monoclinic AgScCl4 (C2/m, No. 12) by r2SCAN+rVV10 shifted to the HSE06 gap => RI at 589 nm (almost normal to the bc plane) 1.86, refractive index along the b axis at 589 nm 1.95, refractive index at 8° from [001] at a wavelength of 589 nm 2.04
rhombohedral EuHf(BO3)2 (R-3, No. 148) by r2SCAN shifted to the HSE06 gap => n(E ⊥ c) at 589 nm 1.84, index of refraction for c-polarized light (589 nm) 1.80
monoclinic NiS6F2 (C2/m, No. 12) by r2SCAN+rVV10 shifted to the HSE06 gap => refractive index at 9° from [001] at a wavelength of 589 nm 2.07, refractive index along the b axis at 589 nm 2.32, RI at 589 nm (almost normal to the bc plane) 2.68
trigonal CaInP (P3m1, No. 156) by r2SCAN+rVV10 shifted to the HSE06 gap => n(E ⊥ c) at 589 nm 4.31, index of refraction for c-polarized light (589 nm) 4.49